Zn3S2Se in Imm2, (100) surface, 7.6 Å film by DFT (PBEsol) → electron affinity 3.2 eV
ordered Al0.75In0.25As0.25Sb0.75 in R3m, no. 160 by DFT (PBEsol) → density 4.596 g/cm³, mean distance to the nearest neighbour 2.587 Å, lattice constant a 8.655 Å, lattice constant c 10.63 Å, mean distance from In to its 4 nearest neighbours 2.746 Å, mean distance from Al to its 4 nearest neighbours 2.624 Å
Sn2GeSiO8 in I-4, neutral Si-on-Sn antisite (4-fold site), 24-atom cell, from the pure elements by SCAN (remark: doubtful: it includes the strain energy of another functional's geometry) → defect formation energy -0.8 eV
ordered In0.5Ga1.5O3 in Cm, no. 8, Pb_{Ga} defect (site 2 of 3), x_Pb = 16.7% by DFT (r2SCAN) (remark: doubtful: the moment doesn't fit the electron count, so bands are partly filled on this k-mesh) → calculated widest gap near the Fermi level 1.277 eV, calculated gap between filled and empty levels 0.000 eV [expt.: In0.5Ga1.5O3 (alloy): band gap = 4.55 eV (PLD film)]
FeMoSi2 in P21, (100) surface, 9.3 Å film by DFT (PBE) → work function 3.6 eV
GeSSe in P3m1, no. 156, As_{Se} defect, 1-in-9 replacement by PBE+D3(BJ) → substitution energy 1.1 eV
Ru2GaP in P21, no. 4, (100)-oriented surface, 9.5 Å thick layer by LAK → calculated band gap 0.0 eV
ordered Sc0.5In0.5N in R-3m, no. 166, Pb_{Sc} defect, 1-in-7 replacement by DFT (PBEsol) (remark: doubtful: the moment doesn't fit the electron count, so bands are partly filled on this k-mesh) → net spin moment of the cell 0.845 μB, largest spin moment on one atom 0.163 μB
N-melilite La2Si3N4O3, (100)-oriented surface, 3.9 Å thick layer by DFT (PBE) → surface energy 1.6 J/m²
HfSSe in C2/m, no. 12, two-dimensional structure, 1L by PBE+D3(BJ) → mean electron mass 0.31 electron masses
Hf2TiN3 in Immm, no. 71 by DFT (PBEsol) → mean distance from Ti to its 6 nearest neighbours 2.198 Å
Si4Ge3C in P-42m, no. 111, neutral Ge_{Si} defect, -3% biaxial (001) strain, 32-atom supercell, elemental reference states by MACE-MPA-0 (machine-learned potential) → defect formation energy 0.1 eV